Computed values

When C2H6_ad → 2 CH3_ad on Pt(111) is calculated with optB88-vdW//rev-vdW-DF2 (remark: the same calculation in rev-vdW-DF2 missed its lab check), the activation energy from the adsorbed reactant is 2.36 eV and the apparent activation energy relative to the gas-phase reactant is 2.01 eV.
When the dissociation of adsorbed HCHO into adsorbed CH2 and O on CO-precovered Ru(0001) (9.8 CO per nm²) (in-plane cell area 1.02 nm²) is calculated with harmonic transition-state theory on optB88-vdW//rev-vdW-DF2 (remark: the same calculation in rev-vdW-DF2 missed its lab check on clean surfaces' barriers; any barrier to entering the layer is left out), the log10 γ (reaction probability per gas-phase collision with the surface, no blocking by the layer, 300 °C) is -4.2.
We ran HSE06 ΔSCF on r2SCAN geometries on a nitrogen–titanium defect pair (N_S–Ti_Mo) in molybdenite (MoS2) (P63/mmc) (2H polytype, at the measured lattice, charge -1, atom: Ti with 1 N at 1.97 Å and 5 S at 2.43 to 2.49 Å, part of the defect) (remark: such values missed their lab check, which had only other elements) and found that its Ti 2p core-level binding energy shift relative to substitutional Ti on the Mo site in charge state -2 is 0.74 eV.
We ran r2SCAN meta-GGA on an O atom (bonded to 4 In; 2.95 Å from the defect) at an O vacancy holding one H (charge +1; as H on metal; the missing O was bonded to 2 In and 1 Zn; nearest metals Zn at 1.9 Å, In at 2.2 Å, In at 2.5 Å, Zn at 3.2 Å and In at 3.2 Å) in amorphous indium zinc oxide with an atomic In:Zn ratio of 5:1 (remark: such values missed their lab check; a learned potential made the glass) and found that its electric quadrupole coupling constant C_Q of the O-17 nucleus is 3.40 MHz and its asymmetry η_Q of the quadrupole coupling tensor is 0.50.
When B_i at the t-MoSi2(110)/Ti(0001) commensurate interface (0.71 nm² of interface per solute atom, supercell with 4:9 surface cells, rotation angle 0.1°, in-plane strains in Ti of 2.8% and 2.5%) is calculated with r2SCAN meta-GGA (remark: this method missed its lab check; an idealized interface, with no sites tried inside the Ti; a lower, rearranged form isn't counted; the conductor would break within itself first), the effect of solute on work of separation, per solute atom, Rice-Wang (positive = cohesion-enhancing, negative = embrittling), MoSi2-side fracture surface carrying the solute is 0.70 eV and the change in interfacial work of separation ΔW_sep per area, solute on the MoSi2 side after fracture is 0.16 J/m^2.
We ran r2SCAN meta-GGA on In on Mo's site in amorphous MoN (mean over sites) (remark: not checked against measurements; a learned potential made the glass; other atoms move most in some hops; some hops end in hardly any well; sites were chosen for an easy hop of the host's atom) and found that its barrier to jump into a neighbouring Mo vacancy is 0.48 eV.
When an N atom (bonded to 2 C and Zr, and to Al of the surface) of intact adsorbed Zr(NMe2)4 on amorphous Al2O3 with 7.2 OH per nm² (coverage 0.45 per nm²) is calculated with PBEsol ΔSCF on r2SCAN+rVV10 geometries (remark: not checked against measurements; one small patch, and a learned potential made the glass; the surface is metastable, as it has a lower form; at best metastable, as a reacted form is lower), the change in N 1s binding energy from that of N bonded to 2 C and Zr in tetrakis(dimethylamino)zirconium vapour is 0.41 eV.
When the reaction HCOOH* → CHOH* + O* on Rh(111) precovered with 3.0 PF3 per nm² (1.01 nm² cell) is calculated with rev-vdW-DF2 (remark: this method missed its lab check on clean surfaces' barriers; the barrier may be too high, as the path starts above the reactants' lowest state), the activation energy from the adsorbed reactant is 1.03 eV.
We ran r2SCAN meta-GGA on an O vacancy with added N near the interface of amorphous HfO2 on amorphous SiO2 (1.2 Å into the amorphous HfO2 from interface 1) (remark: one site in one model; a nearby site is lower; a lower state of another sort isn't counted; a lower structure may be missing; includes a wider rearrangement of the stack; not checked against measurements) and found that its binding energy of N relative to a free N atom (positive if bound), charge state +2 before and after binding is 2.89 eV.
When a HfSSe (Se-Hf-S from the bottom) on SnS2 bilayer sliding from AbC AbC to AbC BcA stacking (sites labeled bottom to top, uppercase for anions and lowercase for cations, strained to the same lattice parameter) is calculated with rev-vdW-DF2 (remark: not checked against measurements; sensitive to the choice of valence shells), the interlayer binding energy for AbC AbC stacking is 18.73 meV/Å², the sliding energy barrier from AbC AbC stacking is 25.95 meV per unit cell, the sliding barrier per area out of AbC AbC stacking is 2.218 meV/Å², the ΔE_slide out of AbC BcA stacking is 8.68 meV per unit cell and the peak shear stress τ_max, sliding from the AbC AbC stacking is 461 MPa.
When an O atom (bonded to 1 In and 2 Ga; 3.22 Å from the defect) at an O vacancy (charge +2; the missing O was bonded to 3 Ga; nearest metals Ga at 1.8 Å, Ga at 2.3 Å, Ga at 2.4 Å, Ga at 2.5 Å and In at 3.5 Å) in amorphous indium gallium oxide with an atomic In:Ga ratio of 1:5 is calculated with HSE06 on r2SCAN geometries (remark: such values missed their lab check; a learned potential made the glass), the electric quadrupole coupling constant C_Q of the O-17 nucleus is 6.06 MHz.
When a shorted metal-ferroelectric-metal structure of Pca2_1 ZrO2(001) with N-terminated VN(111) as top and bottom electrodes (thickness: 8 cation planes, electrodes: VN (B1) strained to the film, model: abrupt single-domain, P reference: cubic fluorite) is calculated with r2SCAN+rVV10 (remark: this method missed its lab check; the electrode is strained by up to 5.0%; an electrode reconstructed; includes any change in the interface's bonding), the ΔΦ_B for electrons (P away from electrode − P toward electrode) is -0.87 eV and the effective electrode screening length (λ_eff) is -0.059 Å.
When an O atom (bonded to 4 Zn; 3.74 Å from the defect) at an O vacancy (charge +2; the missing O was bonded to 4 Zn; nearest metals Zn at 1.6 Å, Zn at 1.9 Å, Zn at 2.2 Å, Zn at 2.5 Å and Zn at 3.1 Å) in amorphous gallium zinc oxide with an atomic Ga:Zn ratio of 1:5 is calculated with LAK on r2SCAN geometries (remark: such values missed their lab check; a learned potential made the glass; includes a lasting rearrangement of the glass; the sign means little, as η is near 1), the electric quadrupole coupling constant C_Q of the O-17 nucleus is -1.38 MHz.
When the reaction O-Ti(C5H5)(NMe2)2* + NH3 → O-Ti(C5H5)(NH2)(NMe2)* + HNMe2 (co-reactant's ligand exchange; following O-H* + TiCp(NMe2)3 → O-Ti(C5H5)(NMe2)2* + HNMe2; the grafted Ti is bonded to one O of the surface) on α-cristobalite SiO2(101) with 4.9 single silanols per nm² (1.63 nm² cell) is calculated with r2SCAN+rVV10, the ΔE_ZPE for the forward barrier from the adsorbed state is -0.02 eV, the zero-point correction to E_TS − E(separated reactants) is 0.08 eV, the zero-point vibrational energy (ZPVE) correction to the adsorption energy prior to reaction is 0.10 eV and the ΔZPVE from isolated reactants to isolated products is 0.03 eV.
When an O vacancy near the interface of Al2O3 on GaN(0001) (4.8 Å into the amorphous Al2O3 from interface 1, the Ga face, (0001), of GaN against Al2O3) is calculated with r2SCAN meta-GGA (remark: one site in one model; shallow levels aren't counted; a lower state of another sort isn't counted; a lower structure may be missing), the thermodynamically stable charge state for E_F at the GaN valence band maximum is 2 e and the most stable defect charge when the Fermi energy is at the bottom of the GaN conduction band is 0.00 e.
When gaseous MnCp(CO)(NH3) (name: ammine(carbonyl)(cyclopentadienyl)manganese) is calculated with ωB97X-D3(BJ) (remark: a ground state's spin is unsure), the zero-point vibrational energy (ZPVE) is 3.577 eV.
When an adsorbed N atom on the Mo(100) surface (1.3 nitrogen atoms per square nanometre, energetically most favourable site) is calculated with rev-vdW-DF2 (remark: run without spin, though it may be magnetic), the Δr_max (host atoms) is 0.36 Å and the host-lattice distortion energy E_dist is 0.39 eV.
We ran r2SCAN+rVV10//rev-vdW-DF2 on IrCl3* → IrCl2* + Cl* on Ir(111) precovered with 21.3 B/nm² (in-plane cell area 1.03 nm²) (remark: the same calculation in rev-vdW-DF2 missed its lab check on clean surfaces' barriers; the barrier may be too high, as the path starts above the reactants' lowest state; the saddle has no imaginary mode on a rigid slab; the surface itself rearranges; the search may have missed a lower arrangement of the layer) and found that its apparent activation energy relative to the gas-phase reactant is -5.54 eV.
When gaseous NbCl5(PMe3)⁺ (doublet, cation of: pentachloro(trimethylphosphine)niobium) is calculated with ωB97X-D3(BJ), the θ_max(Cl–Nb–P) is 167 deg.
We ran HSE06 on r2SCAN+rVV10 geometries on antipolar orthorhombic (Pbca) HfO2 doped with 6.25 cat.% Er, charge-compensated by oxygen vacancies on 1.56% of the O sites (in-plane cell vectors of the polar phase's (111) plane scaled by 0% biaxial strain, own orientation of lowest energy, one special quasi-random Hf30Er2O63 cell) (remark: not checked against measurements; 4f levels left out) and found that its calculated electronic band gap (counting any defect levels) is 5.48 eV.
We ran GGA-PBEsol on cobalt substituting for indium (Co_In) in cubic In2O3 (S6 In site, +1 charge, spin-polarized with 1 unpaired electron(s)) (remark: sensitive to a small gap between the defect's levels) and found that its spring constant along the Co–O axis for each of the 6 nearest O atoms is 3.4 eV/Å².
We ran HSE06 on r2SCAN+rVV10 geometries on Lu-doped polar orthorhombic ZrO2 (Pca2₁) with Lu on 6.25% of cation sites and charge-compensating vacancies on 1.56% of O sites ((111) layer, +2% biaxial strain, one quasi-random Zr30Lu2O63 structure, lowest polarization-inversion path found with no constraint on the path, 32 formula units) and found that its calculated electronic band gap (at the transition state) is 5.24 eV.
When a tantalum interstitial (Ta_i) in beta-Si3N4 (M_tot = 2 μ_B at q = +3, M_tot = 3 μ_B at q = +2) is calculated with DD-r2SCAN (remark: such values missed their lab check), the emission FWHM at 0 K for electron capture in charge state +3 is 0.52 eV and the emission linewidth at 0 K for hole capture by the +2 charge state is 0.52 eV.
When the Sb PKA in AlSb (F-43m) (coordination 4 Al, 144-atom box, 0 K, recoil angle ≈3° to [111] and 68° to a PKA-to-neighbor bond vector, impact parameter b = 2.3 Å for Al 4.6 Å ahead) is calculated with r2SCAN molecular dynamics, the max. KE of any other atom (E_PKA = 6.91 eV) is 1.4 eV, the max. KE of any other atom (E_PKA = 8.29 eV) is 1.5 eV, the max. KE of any other atom (E_PKA = 9.95 eV) is 2.1 eV, the max. KE of any other atom (E_PKA = 11.9 eV) is 1.3 eV, the max. KE of any other atom (E_PKA = 13.1 eV) is 0.6 eV and the max. KE of any other atom (E_PKA = 14.3 eV) is 0.8 eV.